Simulation summary

At the DFT-PBE level, Mo1 Ru2 Ti1 [P4/mmm, tetragonal] (+2% strain applied along the [001] axis) shows an a of 2.969 Å, a lattice parameter c of 6.717 Å, a ρ_calc of 9.705 g/cm³, an avg. NN distance rNN of 2.655 Å, a minimum first-shell distance around Mo of 2.759 Å and a distance from molybdenum to the furthest atom in its first coordination sphere of 3.359 Å.
According to DFT-PBE, O5 Ti1 W1 [I4mm, tetragonal] (at p = 10 GPa) has an a of 5.140 Å, a lattice parameter c of 8.723 Å, a ρ_calc of 4.492 g/cm³, an avg. NN distance rNN of 1.827 Å, a distance from oxygen to the furthest atom in its first coordination sphere of 1.863 Å and a volumetric strain of -7.387 %.
At the DFT-PBEsol level, Sr3Ru2O7 [I4/mmm] (-3.6% uniaxial strain along [001]) shows an a of 3.944 Å, a lattice parameter c of 19.57 Å, a ρ_calc of 6.293 g/cm³, an avg. NN distance rNN of 2.080 Å, a minimum first-shell distance around Ru of 1.927 Å and a distance from ruthenium to the furthest atom in its first coordination sphere of 1.973 Å. Experiment gives unstrained Sr3Ru2O7 (body-centred tetragonal, n=2 Ruddlesden-Popper, I4/mmm) a = 3.89, c = 20.732 Å (single crystal).
At the PBE+D3(BJ) level, TaMo3S6Se2 [Imm2] shows an a of 3.225 Å, a lattice parameter b of 24.25 Å, a lattice parameter c of 5.582 Å, a ρ_calc of 6.229 g/cm³, an avg. NN distance rNN of 2.431 Å and a minimum first-shell distance around S of 2.398 Å.
At the DFT-PBEsol level, Ga2PAs [Cm] (+3.6% biaxial strain in the (010) plane) shows an a of 13.66 Å, a lattice parameter b of 3.856 Å, a lattice parameter c of 11.53 Å, a ρ_calc of 4.472 g/cm³, an avg. NN distance rNN of 2.404 Å and a minimum first-shell distance around P of 2.383 Å.
According to DFT-PBEsol, 2H-ZnS (-1.6% (0001) biaxial strain) has an a of 3.723 Å, a lattice parameter c of 6.274 Å, a ρ_calc of 4.297 g/cm³, an avg. NN distance rNN of 2.301 Å, a minimum first-shell distance around S of 2.301 Å and a distance from sulfur to the furthest atom in its first coordination sphere of 2.315 Å. In experiments on unstrained ZnS (wurtzite 2H, P63mc), the density is 4.09 g/cm³ (X-ray density). In experiments on unstrained ZnS (wurtzite, P63mc), a = 3.82, c = 6.26 Å (300 K).
According to DFT-PBEsol, Al1 In1 N3 Sc1 [P3m1, trigonal] (+0.5% (0001) biaxial strain) has an a of 3.138 Å, a lattice parameter c of 7.594 Å, a ρ_calc of 5.868 g/cm³, an avg. NN distance rNN of 2.177 Å, a minimum first-shell distance around N of 2.114 Å and a distance from nitrogen to the furthest atom in its first coordination sphere of 2.314 Å.
At the DFT-PBEsol level, Al2PAs [R3m] (+3% biaxial strain in the (0001) plane) shows an a of 4.060 Å, a lattice parameter c of 19.02 Å, a ρ_calc of 2.934 g/cm³, an avg. NN distance rNN of 2.414 Å, a minimum first-shell distance around Al of 2.374 Å and a distance from aluminum to the furthest atom in its first coordination sphere of 2.478 Å.
According to PBE+D3(BJ), Cl6 Pb1 Si1 [C2, monoclinic] (-1.2% strain applied along the [100] axis) has an a of 6.604 Å, a lattice parameter b of 12.07 Å, a lattice parameter c of 6.085 Å, a ρ_calc of 3.331 g/cm³, an avg. NN distance rNN of 2.312 Å and a minimum first-shell distance around Cl of 2.211 Å.
At the DFT-PBE level, Ge1 Mo1 Si1 [P2_1/m, monoclinic] shows an a of 6.239 Å, a lattice parameter b of 3.410 Å, a lattice parameter c of 8.545 Å, a ρ_calc of 7.186 g/cm³, an avg. NN distance rNN of 2.552 Å and a conventional-cell β of 90.20 °.
At the DFT-r2SCAN level, La1 O6 Sc2 Y1 [Cm, monoclinic] (+0.75% strain applied along the [100] axis) shows an a of 13.57 Å, a lattice parameter b of 3.481 Å, a lattice parameter c of 6.401 Å, a ρ_calc of 5.136 g/cm³, an avg. NN distance rNN of 2.108 Å and a minimum first-shell distance around Y of 2.219 Å.
According to DFT-r2SCAN, N2 V1 W1 [Pmn2_1, orthorhombic] has an a of 3.065 Å, a lattice parameter b of 5.332 Å, a lattice parameter c of 5.549 Å, a ρ_calc of 9.623 g/cm³, an avg. NN distance rNN of 1.930 Å and a minimum first-shell distance around V of 1.906 Å.